crystal	symmetry	method	volume [Å³ per atom]
ScHf5C6	No. 12	GGA-PBEsol	12.2
CaYAuAg	No. 216	PET-OMat-S (machine-learned potential)	23.8
CuHg2BSe4	No. 5	GGA-PBEsol	22.0
CsNiC2N2Br	No. 139	optPBE-vdW	21.3
CoVO4	No. 63	r2SCAN+rVV10	10.4
RhPt2Ni5	No. 139	r²SCAN	12.4
Zr2BiO2	I4/mmm	MACE-MPA-0 (machine-learned potential)	16.4
CoNi2Pd4Sb	P4/mmm	r²SCAN	14.2